* orthorhombic ZrIr in Cmcm, axes a < c < b: r2SCAN + Boltzmann transport with electron-phonon scattering (remark: this method missed its lab check) phonon-limited electrical resistivity along a at 295 K 7.33 uOhm cm, ρph along the b axis at 295 K 42.4 uOhm cm, ρph along the c axis at 295 K 14.5 uOhm cm, phonon-limited electrical resistivity at 295 K from the direction-averaged conductivity 13.1 uOhm cm, carrier mean free path of the electrons at 295 K, as the ρλ product over the electron-phonon resistivity 12.9 nm